DFT results

formula & symmetry & case & method & result \\
\hline
YNi$_{2}$Ga$_{5}$ & #71 & - & r²SCAN & resistivity at 300 K 14.9 μΩ cm \\
SbSe$_{2}$ & #12 & gap: HSE06, wavelength: 589, thickness: 500 & r²SCAN & calculated Kane energy of the transition across the least direct gap 1.29 eV \\
ZrNbTc & #107 & - & r²SCAN & energy of formation -0.30 eV per atom \\
CuTi$_{2}$O$_{2}$(PO$_{4}$)$_{2}$ & #14 & - & r²SCANh & calculated band gap 2.98 eV \\